Simulation summary

PBEsol on r2SCAN+rVV10 geometries predicts that a free-standing (010) film of 6 cation layers cut from polar orthorhombic (Pca21) ZrO2 (polar axis c, 2×1 cell, bare, doped with 2 Al for Zr and 1 O vacancy per 54 Å² cell, dopants in the second cation layer) (remark: the same calculation in r2SCAN+rVV10 missed its lab check; the doped film is only metastable with the dopants in the middle; includes a rearrangement of a face with the dopants in the middle) has an Al segregation energy with respect to the middle of the slab (negative values favor segregation) of -0.074 eV per Al.